DFT results

The reaction Mo(NMe2)4 → C8H23MoN4* + H* (by C-H scission; Mo(NMe2)4 = tetrakis(dimethylamido)molybdenum) at a full inhibitor layer of aniline (bound by aniline → C6H6N* + ½ H2; 2.6 per nm²), less one molecule per cell, on clean (110) surface of molybdenum (simulation cell cross-section 1.54 nm²) was studied in r2SCAN+rVV10, where its Bader charge of the reacting Mo atom at the transition state equals 0.19 e, its Bader charge of the reacting C atom at the transition state equals 0.16 e and its Bader charge of the reacting H atom at the transition state equals -0.19 e.